Simulation summary

Formula, Space group, System, Method, Remark, Work function φ [eV]
MgNbPt2, P4/mmm, "(110) surface, 10.1 Å film", r2SCAN, -, 4.4
(100) Zr4NS surface, "I41md, No. 109", 7.9 Å thick film, r2SCAN+SOC, -, 3.2
SnMoSe4, -, "Cl(Se) center (next to 2 Mo and 1 Sn) in a sheet, 1 out of 24", HSE06, doubtful, 5.7
(101) Fe5AlSi4 surface, "P4/mmm, No. 123", 5.4 Å thick film, PBEsol, -, 4.5
(010) TiSi surface, "Cmcm, No. 63", 4.7 Å thick film, LDA, -, 3.9
Y2PtSi, P21/m, "(001) surface, 21.9 Å film", HSEsol+SOC, -, 2.3
(11-20) NiAuSnSb surface, "P3m1, No. 156", 8.2 Å thick film, r2SCAN, -, 4.7
(001) IrPtGe2 surface, "P21/m, No. 11", 12.4 Å thick film, r2SCAN+SOC, -, 4.6
(100) Nb2Pd surface, "Fmmm, No. 69", 5.4 Å thick film, HSE06, -, 3.8
Sc5Cu4Al, -, "film with its surfaces parallel to the (101) planes, roughly 13 Å in thickness, a {510} face of the cubic parent, outermost copper substituted with gold", HSE06, doubtful, 3.7
Ca4AlSn3, I4/mcm, "(101) surface, 13.3 Å film", BEEF-vdW, -, 3.4
(11-20) ScAgSn surface, "P-6m2, No. 187", 4.7 Å thick film, SCAN, -, 4.4